triclinic O<sub>8</sub>PbU<sub>3</sub> (P-1, triclinic) was studied in r²SCAN+U, where its effective mass of holes at 11° to the c-axis equals 3.4 m_e, its valence-band hole effective mass at an angle of 8° to a equals 5.0 m_e and its hole effective mass at 8° from the normal to the ac plane equals 29 m_e.

Within DFT-r2SCAN, tetragonal Ge<sub>2</sub>La<sub>2</sub>Tl (P4/mbm, tetragonal) is found to have an E<sub>form</sub> of -0.82 eV/atom.

Within DFT-r2SCAN, tetragonal Nb<sub>3</sub>SnTa<sub>4</sub> (P4/mmm, tetragonal) is found to have a Sn 5p orbital occupancy per atom of 2.9 and a band center ε_5p − E<sub>F</sub> of occupied Sn states of -3.60 eV.

monoclinic AsLa<sub>3</sub>NSb (P2<sub>1</sub>/m, monoclinic) was studied in r²SCAN+rVV10, where its average atomic basin volume of lanthanum from Bader analysis equals 25.6 Å³, its average atomic basin volume of antimony from Bader analysis equals 52.8 Å³, its average atomic basin volume of arsenic from Bader analysis equals 38.7 Å³ and its average atomic basin volume of nitrogen from Bader analysis equals 17.1 Å³.